PET-OMat-S (machine-learned potential) gives Ta3Se4 (space group C2/m) a formation energy from the elements of -0.65 eV per atom.

PBE+D3(BJ) predicts that orthorhombic SnCsBr$_{2}$I (space group Amm2) (uniaxial strain ε = +1% along [001]) has an average volume per atom of 42.8 Å³/atom.

PET-OMat-S (machine-learned potential) gives monoclinic Ni$_{2}$GeSi (space group P2$_{1}$) (remark: without LO-TO splitting) a highest phonon wavenumber at q = 0 (without LO–TO splitting) of 357 cm⁻¹.

LDA gives monoclinic Si$_{6}$GeSn$_{5}$ (space group Cm) a G$_{Hill}$ of 33.96 GPa, a VRH Young's modulus of 85.26 GPa, a Hill-averaged Poisson ratio of 0.255, a theoretical Vickers hardness (H$_{v}$, empirical model) of 5.129 GPa, a longitudinal acoustic velocity (polycrystalline average) of 4.883 km/s and a v$_{t}$ (polycrystal) of 2.800 km/s.

PBE predicts that tetragonal AgLiClBr (space group P4/mmm) ((100) in-plane biaxial strain of +2.4%, no out-of-plane cell relaxation) has an average nearest-neighbor distance ⟨d$_{NN}$⟩ of 2.831 Å, a shortest bond length from Li to its first coordination sphere of 2.831 Å and a maximum distance from Li to its first-shell neighbors of 2.870 Å.

AM05 predicts that tetragonal TiAl$_{2}$SrO$_{6}$ (space group I$\bar{4}$2m) has a calculated lowest direct band-gap energy E$_{dir}$ of 1.643 eV.

rev-vdW-DF2 gives tetragonal Al$_{6}$WNb (space group P4/mmm) an average volume per atom of 15.5 Å³/atom.

PBEsol gives rhombohedral Zn$_{3}$Be$_{2}$S$_{4}$Se (space group R3m) ([11$\bar{2}$0] axis strained by +2.4%, remaining dimensions unchanged) a directionally averaged hole effective mass (harmonic mean) of 0.488 m₀, a total energy per atom referenced to zero strain of 3.900 meV/atom and a uniaxial stress (tension positive) of 3.067 GPa.

PET-OMat-S (machine-learned potential) predicts that orthorhombic Ni$_{3}$Co$_{2}$Si$_{10}$ (space group Immm) (under biaxial strain of -1% in the (001) plane) has a total energy per atom referenced to zero strain of 1.812 meV/atom and a mean in-plane stress (negative in compression) of -2.345 GPa.

PBEsol gives tetragonal Co$_{6}$NbTa (space group P4/mmm) (under biaxial strain of +1.6% in the (001) plane) a strain perpendicular to the (001) plane of -1.514 %.

r2SCAN predicts that hexagonal RuMo (space group P$\bar{6}$m2) has an average volume per atom of 14.5 Å³/atom.

PBE predicts that monoclinic Sn$_{4}$CuAu$_{3}$ (space group P2/m) has an average DOS within approximately ±0.2 eV of the Fermi level of 0.355 states/eV per atom.